| Formula | Space group | System | experiment | Method | Remark | Result |
|---|---|---|---|---|---|---|
| Ta3Mo3N4 | Cm | - | - | r²SCAN | - | volume per atom 11.6 Å³ per atom |
| Cs3RbPb2Si2 | I-4c2 | - | - | r²SCAN | - | density 4.64 g/cm³; cohesive energy (E_coh) 2.47 eV atom⁻¹ |
| MgGeTeO6 | P42nm | - | - | HSE | - | formation energy -1.64 eV atom⁻¹ |
| Ca5MnCl12 | C2/m | - | - | r2SCAN+U+rVV10 | the magnetic order is undecided | net magnetic moment μ 0.28 μB per atom |
| Ba2SiO4 | P213 | - | Ba2SiO4 (orthorhombic, Pnma): formation enthalpy = -2272.3 kJ/mol (298 K) | r2SCAN0 | - | formation energy -3.20 eV atom⁻¹ |
| Tm5S7 | C2/m | - | - | r2SCAN+rVV10 | 4f moments left out | net magnetic moment μ 0.00 μB per atom |
| Ta5VRe4 | P4/mmm | - | - | phonons alone in PBEsol, at 300 K, with spin-orbit coupling | - | ρ_ph(300 K) with SOC 5.32 micro-ohm cm; electron λ_mfp (300 K, with SOC) 31.3 nm |
| Nb8V2Tc4O7 | P4/mmm | - | - | r2SCAN, with independent particles | - | extinction coefficient k of the film at 365 nm 3.07; film RI at 365 nm 2.86 |
| IrTe2 | P-3m1 | wavelength: 633, thickness: 10 | - | r2SCAN+D4 | - | smallest principal plasma frequency ħω_p 3.95 eV; ratio of the two largest principal plasma energies (smaller/larger) 1; optical reflectance for 633 nm light 44 %; LSPR quality factor −ε′/ε″ (λ = 633 nm) 0.00; L* value 72; colour coordinate a* 1 |
| Ti6Os5Cd | P4/mmm | - | - | r²SCAN | - | minimum over directions of the r2SCAN phonon-limited resistivity ρ at 300 K 20.04 micro-ohm cm; resistivity ratio of the least conductive to the most conductive direction at the r2SCAN level 5.81; Ziman resistivity ρ_e-ph at T = 77 K (r²SCAN) 3.62 micro-ohm cm; temperature coefficient of resistivity (TCR) due to electron-phonon scattering at 300 K, calculated with r2SCAN 0.378 % per K; electron transport lifetime τ_tr at 300 K (Drude model, r2SCAN) 23.6 fs; unscreened plasma frequency ω_p from the r²SCAN functional 2.74 eV |
| FeSeS | P213 | - | - | r2SCAN+rVV10 | - | incompressibility 144 GPa |
| Cd2Si3Se8 | P-4 | - | - | HSE | - | theoretical lowest direct bandgap 2.81 eV |
| CaInB3O7 | Cmm2 | - | - | r²SCAN | - | formation energy -2.62 eV atom⁻¹ |
| ordered Sn0.5Ge0.5Te | R3m | - | - | r2SCAN+rVV10 | - | volume per atom 31.1 Å³ per atom |
| TmHO | P-43m | - | - | r²SCAN | - | density 8.49 g/cm³; energy relative to the most stable decomposition products 48 meV atom⁻¹ |
| Be2BCON3 | P1 | - | - | HSE | - | theoretical energy gap 4.54 eV |
| Al4Si | I4/m | - | - | r²SCAN | - | relative width of the superconducting gap distribution on the Fermi surface in r2SCAN, with any spin-orbit coupling correction 33 %; r2SCAN London penetration depth λ_L in the clean limit, including any SOC correction 22 nm; ξ_clean (r²SCAN, incl. spin-orbit coupling correction, if any) 211 nm; λ⟨ω²⟩ (r2SCAN, with any SOC correction) 454 meV²; logarithmic average phonon frequency ω_log in r2SCAN, including any spin-orbit correction 21.7 meV |
| SrAgAs | P63/mmc | (11-24) surface | - | r2SCAN+rVV10 | - | surface energy per unit area 0.93 J m⁻² |
| Cu2MgO4 | I41/amd | - | - | HSE | - | lattice thermal conductivity along the most conductive direction at 300 K from the Boltzmann transport equation with HSE06 47.51 W/(m K) |
| Ag2HgGeTe4 | I-4 | - | - | Boltzmann transport at a constant relaxation time (r2SCAN's bands fitted to HSE06's, with spin-orbit coupling) | - | power factor S²σ at optimal electron doping at 300 K for a relaxation time of 10 fs 0.8 μW/(cm K²); (S²σ)_max for electron doping along the highest-PF axis (CRTA, τ = 10 fs, T = 300 K) 0.8 μW/(cm K²); p-type power factor maximised over carrier concentration at 300 K for a 10 fs scattering time 5.2 μW/(cm K²); doping-optimized p-type power factor along the most favorable axis at 300 K for a 10 fs scattering time 5.4 μW/(cm K²); electron conductivity effective mass m*_c (n = 10²⁰ cm⁻³, T = 300 K) 0.27 m₀; n-type Seebeck coefficient S (CRTA, n = 10²⁰ cm⁻³, T = 300 K) -56 μV/K |
| Cu3AuH | Pm-3m | - | - | r²SCAN | - | net magnetic moment μ 0.00 μB per atom |
| AlSI | P213 | - | - | r²SCAN | - | incompressibility 8 GPa |
| ScZrC2 | R-3m | spin-orbit: if heavy | - | linear response in r2SCAN | - | electron-phonon coupling constant λ 0.45 |
| RhTa13O34 | P-1 | - | - | r2SCAN+rVV10 | - | rigidity modulus 82 GPa; Young's modulus (Y) 207 GPa |
| VW(310) slab | Pm-3m | - | - | r²SCAN | - | surface energy per unit area 3.49 J m⁻² |
| ZnBeSe2 | P-4m2 | temperature: 300 | - | r²SCAN | - | lattice thermal conductivity along the c axis at 300 K (BTE, r2SCAN) 18.10 W/(m K) |
| NaPrFeAlO6 | P21/m | - | - | r2SCANh | 4f moments left out | net magnetic moment μ 0.00 μB per atom |
| Tm3As2S3 | I4/mmm | - | - | r2SCAN+rVV10 | - | incompressibility 91 GPa |
| ordered GeSe0.5S0.5 | Pmc21 | - | - | r²SCAN | - | formation energy -0.22 eV atom⁻¹ |
| BaLaTi2O5N(201) slab | Pmc21 | - | - | r²SCAN | - | surface energy per unit area 1.14 J m⁻² |
| NiPb2 | P42/mnm | - | - | r²SCAN | - | volume per atom 24.3 Å³ per atom |
| Ta3W4GeSi13(110) slab | I4mm | - | - | r2SCAN+rVV10 | - | work function 4.27 eV |